First-principles data

scheelite lutetium niobate (I41/a), (001) surface plane, 8.1 Å film / MS1 (remark: doubtful: it includes the strain energy of another functional's geometry) / E_surf 0.9 J m⁻²
tetragonal Nb5Te4 (I4/m), (101) surface plane, 10.3 Å film / LDA (remark: doubtful: it includes the strain energy of another functional's geometry) / E_surf 1.4 J m⁻²
trigonal Pt2Rh7 (P-31m), (0001) surface plane, 13.2 Å film / PET-MAD-S 1.6 (machine-learned potential) / E_surf 2.4 J m⁻²
tetragonal PtRhScSn (I-4m2), (100) surface plane, 8.4 Å film / LDA (remark: doubtful: it includes the strain energy of another functional's geometry) / E_surf 1.7 J m⁻²
UCoGe (Pnma), (010) surface, 6.5 Å film / GGA-PBEsol / E_surf 1.7 J m⁻²
TiMo3 (Cmmm), (010) surface, 9.0 Å film / r²SCAN / E_surf 2.7 J m⁻²
monoclinic C4Hf2NbW (C2/m), (010) surface plane, 4.7 Å film / MACE-MPA-0 (machine-learned potential) / E_surf 2.8 J m⁻²
orthorhombic Mo4TaTi (Cmmm), (010) surface plane, 9.5 Å film / EAM (force field) / E_surf 2.5 J m⁻²
NiAg2Cu4 (I4mm), (100) surface, 5.5 Å film / r2SCAN+rVV10 (remark: doubtful: the cells may differ in a second way, such as a distortion that only some of them made, so their differences needn't come from the stated change) / E_surf 1.8 J m⁻²
tetragonal CuNiTe (P4/nmm), (001) surface plane, 11.5 Å film / SCAN+rVV10 (remark: doubtful: it includes the strain energy of another functional's geometry) / E_surf 0.7 J m⁻²
orthorhombic CuLaO3 (Pbcm), (110) surface plane, 7.6 Å film / vdW-DF-C09 (remark: doubtful: it includes the strain energy of another functional's geometry) / E_surf 1.4 J m⁻²
Ni2AuCu8 (C2/m), (001) surface, 5.5 Å film / MACE-MPA-0 (machine-learned potential) / E_surf 1.9 J m⁻²